Simulation summary

[PBEsol+D3] Cs2PbCl6 (cesium hexachloroplumbate(IV)) [P-3], neutral Va_Cl, 27-atom simulation cell (remark: doubtful: the moment doesn't fit the electron count, so bands are partly filled on this k-mesh): net spin moment of the cell = 0.758 μB, largest spin moment on one atom = 0.151 μB